First-principles data

When Li in an interstitial position in c-silicon (charge +1, atom: Si with 4 Si at 2.34 to 2.40 Å and 1 Li at 2.44 Å, 2.4 Å from the defect) is calculated with r2SCAN ΔSCF (remark: such values missed their lab check; one k-point can split like atoms by about 0.3 eV; the frozen core may make Si's shifts 10 to 20% too large), the Si 2p XPS chemical shift relative to the defect-free host is 0.50 eV, the initial-state Si 2p binding-energy shift with respect to the pristine crystal is 0.53 eV and the final-state term of the Si 2p CLS (referenced to the defect-free bulk) is -0.03 eV. When a Si atom (bonded to 1 O at 1.63 Å, 1 N at 1.76 Å and 2 C at 1.86 to 1.89 Å; 1.9 Å from the defect's centre; 0.7 Å into the 4H-SiC from the interface) at a C dangling bond (backed by three Si) (charge 0; spin moment 1 μB; 0.8 Å into the 4H-SiC from the interface) in a stack of nitrided SiO2 on 4H-SiC(11-20) is calculated with r2SCAN ΔSCF on HSE06 geometries (remark: atoms' shifts narrowly missed their lab check; one small model of the interface; the mean of any spin-split line; the frozen core made Si's shifts 12% too large in test molecules), the Si 2p chemical shift relative to the same atom in the absence of the defect is -0.04 eV. We ran HSE06 ΔSCF on r2SCAN geometries on a defect pair of Si substituting for Hf and F in an interstitial position in monoclinic hafnia (charge -1, atom: Si with 1 F at 1.54 Å, 3 O at 1.60 to 1.63 Å and 1 Hf at 2.81 Å, part of the defect) (remark: such values missed their lab check; the frozen core may make Si's shifts 10 to 20% too large) and found that its Si 2p binding energy minus that of silicon substituting for hafnium in charge state 0 is -0.46 eV. We ran r2SCAN ΔSCF on HSE06 geometries on a Si atom (bonded to 2 O at 1.65 to 1.66 Å and 2 Si at 2.31 to 2.35 Å; 0.7 Å from the defect's centre; 0.9 Å into the Si from the interface) at a regular Si-Si bond with added F (charge -1; 0.4 Å into the Si from the interface) in a stack of (001)Si/SiO$_{2}$ structure (model no. 3) (remark: atoms' shifts narrowly missed their lab check; one small model of the interface; the passivant doesn't stay bonded at the defect; the named bond stays whole, and another breaks; the frozen core made Si's shifts 12% too large in test molecules) and found that its ΔBE(Si 2p) vs. the interior mean of defect-free Si is 1.37 eV. We ran PBEsol ΔSCF on r2SCAN geometries on a defect pair of a C-on-Si antisite defect and O substituting for C in 4H-silicon carbide [#186] (4H polytype, charge +2, on the Si site with 4 C at 1.88 to 1.89 Å and the C site with 4 Si at 1.88 to 1.90 Å, atom: Si with 1 O at 1.84 Å and 3 C at 1.84 to 1.86 Å, 1.8 Å from the defect) (remark: such values missed their lab check; the frozen core may make Si's shifts 10 to 20% too large) and found that its Si 2p core-level shift relative to the same site in the perfect crystal is 1.61 eV and its Si 2p binding energy minus its site-averaged value in the defect-free lattice is 1.59 eV. When the mean line of the regular Si atoms inside the amorphous Si2N2O in a stack of Si2N2O on Si(001) is calculated with r2SCAN ΔSCF on HSE06 geometries (remark: one small model of the interface; the frozen core made Si's shifts 12% too large in test molecules; includes this model's interface dipole), the ΔBE(Si 2p) vs. the mean in the Si interior is 2.94 eV. We ran r2SCAN ΔSCF on HSE06 geometries on a Si atom (bonded to 3 O at 1.64 to 1.65 Å and 1 Si at 2.42 Å; 1.4 Å from the defect's centre; 5.1 Å into the amorphous SiO2 from the interface at the Ga face (0001) of GaN) at an O vacancy (charge 0; 4.4 Å into the amorphous SiO2 from the interface at the Ga face (0001) of GaN) in a stack of GaN capped with SiO$_{2}$ on its polar surfaces (remark: atoms' shifts narrowly missed their lab check; one small model of the interface; the frozen core made Si's shifts 12% too large in test molecules) and found that its Si 2p chemical shift relative to the same atom in the absence of the defect is -0.73 eV. We ran PBEsol ΔSCF on HSE06 geometries on a Si atom (bonded to 4 N at 1.73 to 1.74 Å; 2.6 Å into the amorphous Si3N4 from the interface) in a stack of SiO2 on Si3N4 (remark: atoms' shifts narrowly missed their lab check; one small model of the interface; the frozen core made Si's shifts 12% too large in test molecules) and found that its ΔBE(Si 2p) vs. the amorphous Si$_{3}$N$_{4}$ interior mean is 0.14 eV, its initial-state (IS) term of the Si 2p core-level shift (CLS) with the mean line inside the amorphous Si$_{3}$N$_{4}$ taken as zero is 0.02 eV and its final-state contribution to the Si 2p core-level shift relative to the mean line inside the amorphous Si$_{3}$N$_{4}$ is 0.12 eV.